compound	symmetry	theory	remark	result	experiment
RuWB2	Imm2	r2SCAN meta-GGA	-	shear modulus 175 GPa; Young's modulus 444 GPa	-
NaInTe2	R-3m	DFT (PBE)	-	magnetic moment 0.00 μB/atom	-
CdPd2Ti	Fm-3m	r2SCAN meta-GGA	-	magnetic moment 0.00 μB/atom	-
Al4Tc	Im-3m	r2SCAN meta-GGA	-	density 3.56 g/cm³; energy above competing phases 215 meV/atom; cohesive energy 4.31 eV/atom; states at Fermi level 0.43 per eV per atom	Al4Tc (phase not stated): density = 4.723 g/cm³ (X-ray)
AgIn3Te5	P1	HSE06 hybrid DFT	-	volume 35.5 Å³/atom	-
ordered Hf1.5Zr0.5Ni	Fmm2	DFT (PBE)	-	volume 18.1 Å³/atom	-
Bi2Pd2Ba	P2_1/m	r2SCAN meta-GGA	-	volume 26.5 Å³/atom	-
NiRb2P2	Ibam	r2SCAN meta-GGA	-	magnetic moment 0.00 μB/atom	-
Cl2·H2O	P21	r2SCAN+D4	-	magnetic moment 0.00 μB/atom	-
LiPO3	Cc	HSE06 hybrid DFT	-	calculated least direct gap 7.66 eV	-
Cr3Na2Si2O8	P4	r2SCAN+U	the magnetic order is undecided	largest atomic moment 3.14 μB; magnetisation 0.25 T; lead of parallel spins over the best other order -170 meV per magnetic atom	-
Ta2SrBaO6	P4/mmm	r2SCAN meta-GGA	-	volume 13.4 Å³/atom	-